| formula | space group | system | method | remark | surface energy σ [J m⁻²] |
|---|---|---|---|---|---|
| ErGa₆ | P4/nbm | (211) surface plane | r2SCAN meta-GGA | perhaps lowered by a distortion | 0.85 |
| Pb2FeTaO6 | I4mm | (112) surface | r2SCAN meta-GGA | - | 0.85 |
| NaSc₂PS₂ | P-3m1 | (01-12) surface plane | r2SCAN+rVV10 | - | 0.72 |
| ordered Hg₀.₅Cd₀.₅SiAs₂ | I-4 | (102) surface plane | r2SCAN meta-GGA | - | 0.61 |